Computed values

Compound, Symmetry, Case, Functional, Result
Sc3Pd2Zn, -, "film, in (110) orientation,, thickness of about 9 Å, with substitution of the outermost Pd by Cu", DFT (r2SCAN), vacuum work function 3.64 eV
Ca2B2SiO7, P-421m, "(100) surface, 10.6 Å film", HSEsol, calculated min. direct gap 6.236 eV
Ba4ZnAl, P4/mmm, "neutral V_Zn defect, supercell size: 24 atoms, reference: pure elements", MACE-MPA-0 (machine-learned potential), formation energy 0.72 eV
CuSbSe, P2_13, "Sn_Sb defect, 1-in-8 replacement", DFT (r2SCAN), substitutional energy -0.47 eV